Computed values

Within DFT (PBEsol), RuHfSr₂O₆ in P4/mbm (remark: doubtful: it includes the strain energy of another functional's geometry) is found to have an energy relative to the I4/m order of 10.47 meV/atom.
SnTiSr₂O₆ in P4/mbm was studied in optB88-vdW, where its energy relative to the I4/m order equals -2.611 meV/atom.
TiZrSr₂O₆ in P4/mbm was studied in DFT (PBE), where its energy relative to the I4/m order equals 2.718 meV/atom.
RuTiSr₂O₆ in P4/mbm was studied in DFT (PBEsol) (remark: doubtful: it includes the strain energy of another functional's geometry), where its energy relative to the I4/m order equals 15.66 meV/atom.
SnZrBa₂O₆ in P4/mmm (P4/mmm order with 33% unlike pairs) was studied in PET-OMat-S (machine-learned potential), where its energy relative to the I4/m order equals 13.94 meV/atom.